{"formula": "Ir", "sg": "Fm-3m, #225", "case": "under a constant hydrostatic pressure of 8 GPa, in tension along [111], other stresses relaxed, stress and strain counted from the hydrostatic state", "xc": "r²SCAN", "strain enthalpy at 1% tensile strain [meV/atom]": 3.1, "strain enthalpy at 2.5% tensile strain [meV/atom]": 18.6, "strain enthalpy at 5% tensile strain [meV/atom]": 69.3, "strain enthalpy at 7.5% tensile strain [meV/atom]": 145.5}
{"formula": "W", "sg": "Im-3m, #229", "case": "under a constant hydrostatic pressure of 4 GPa, in tension along [100], other stresses relaxed, stress and strain counted from the hydrostatic state", "xc": "r²SCAN", "strain enthalpy at 15% tensile strain [meV/atom]": 320.5, "strain enthalpy at 17.5% tensile strain [meV/atom]": 394.7, "strain enthalpy at 20% tensile strain [meV/atom]": 464.0}
{"formula": "Ta", "sg": "Im-3m, #229", "case": "under a constant hydrostatic pressure of 4 GPa, in tension along [111], other stresses relaxed, stress and strain counted from the hydrostatic state", "xc": "r²SCAN", "remark": "the structure may change to another form before the highest stress; past the first instability in r2SCAN", "strain enthalpy at 37.5% tensile strain [meV/atom]": 759.4, "strain enthalpy at 40% tensile strain [meV/atom]": 833.4, "strain enthalpy at 42.5% tensile strain [meV/atom]": 903.7}
{"formula": "As1 Ga1", "sg": "F-43m, #216", "case": "under a constant hydrostatic pressure of 8 GPa, in tension along [100], other stresses relaxed, stress and strain counted from the hydrostatic state", "xc": "r²SCAN", "remark": "past the first instability in r2SCAN", "strain enthalpy at 27.5% tensile strain [meV/atom]": 466.1, "strain enthalpy at 28.7% tensile strain [meV/atom]": 501.0, "strain enthalpy at 30% tensile strain [meV/atom]": 538.3, "strain enthalpy at 32.5% tensile strain [meV/atom]": 606.5}